Computed values

formula & symmetry & theory & remark & Pugh's ratio B/G & speed of longitudinal sound waves [km/s] & transverse sound velocity [km/s] & average sound speed v_avg [km/s] & Θ_D [K] & minimum lattice thermal conductivity [W/mK] \\
\hline
intermetallic Ba2Ir4In13 & Cmc2_1 & DFT-r2SCAN & metallic, and in good metals electrons carry most of the heat & 2.00 & 3.73 & 2.04 & 2.28 & 235 & 0.52 \\
Ti2Zn5Sn & Pbam & DFT-r2SCAN & metallic, and in good metals electrons carry most of the heat & 1.64 & 5.25 & 3.04 & 3.38 & 403 & 1.0 \\
intermetallic Eu2Au6Al3 & R-3c & DFT-r2SCAN & metallic, and in good metals electrons carry most of the heat & 3.20 & 3.44 & 1.62 & 1.82 & 199 & 0.50 \\
Sr2Pd4Ge3Bi & P-4m2 & DFT-r2SCAN & metallic, and in good metals electrons carry most of the heat & 3.84 & 3.83 & 1.68 & 1.90 & 204 & 0.52 \\